{"compound": "NaLiZnSe₂ (010)", "space_group": "C2/m", "system": "thickness t = 8.1 Å", "method": "AM05", "ionisation energy [eV]": 4.70}
{"compound": "KZnP", "system": "thin film exposing the (112̄0) face, ca. 8 Å thick", "method": "r²SCAN", "ionisation energy [eV]": 3.97}
{"compound": "Pb₂CdSeTe₂ (010)", "space_group": "Imm2", "system": "thickness t = 9.3 Å", "method": "HSE", "ionisation energy [eV]": 4.74}
{"compound": "Th₂N₂Se (112̄0)", "space_group": "P3̄m1", "system": "thickness t = 8.0 Å", "method": "HSE", "ionisation energy [eV]": 4.46}
{"compound": "KNCO (112̄0)", "space_group": "R3m", "system": "thickness t = 8.3 Å", "method": "r2SCAN+rVV10", "ionisation energy [eV]": 5.78}
{"compound": "cadmium silicon phosphide (110)", "space_group": "I4̄2d", "system": "thickness t = 10.0 Å", "method": "r2SCAN+D4", "ionisation energy [eV]": 5.62}
{"compound": "Rb4BeP2", "system": "(11-20) film, about 9 Å thick (on the ordered crystal's own axes), with Mg for the outermost Be", "method": "GGA-PBEsol", "ionisation energy [eV]": 2.78}
{"compound": "KCaAs (100)", "space_group": "P4/nmm", "system": "thickness t = 10.1 Å", "method": "r²SCAN", "ionisation energy [eV]": 3.27}
{"compound": "CsClF2", "space_group": "C2/m", "system": "(100) surface, 12.5 Å film", "method": "HISS+SOC", "ionisation energy [eV]": 8.92}
{"compound": "PtSSe", "space_group": "Pm", "system": "2D sheet, 1 ML", "method": "rev-vdW-DF2", "ionisation energy [eV]": 5.93}
{"compound": "Cs₂Tl₃Cl₅ (010)", "space_group": "C2/m", "system": "thickness t = 4.6 Å", "method": "GGA-PBEsol", "ionisation energy [eV]": 5.15}
{"compound": "RhBiSe", "space_group": "P213", "system": "(001) surface, 12.6 Å film", "method": "MS1", "ionisation energy [eV]": 4.62}
{"compound": "InGaPAs", "space_group": "Pmm2", "system": "(010) surface, 18.3 Å film", "method": "r²SCAN", "ionisation energy [eV]": 5.08}
{"compound": "In2Al3P2As3", "space_group": "C2", "system": "(100) surface, 18.2 Å film", "method": "r²SCAN", "ionisation energy [eV]": 4.89}
{"compound": "BSe", "system": "sheet", "method": "HSE", "ionisation energy [eV]": 6.25}
{"compound": "CsIF6", "space_group": "R-3", "system": "(11-20) surface, 12.2 Å film", "method": "HSE", "ionisation energy [eV]": 8.22}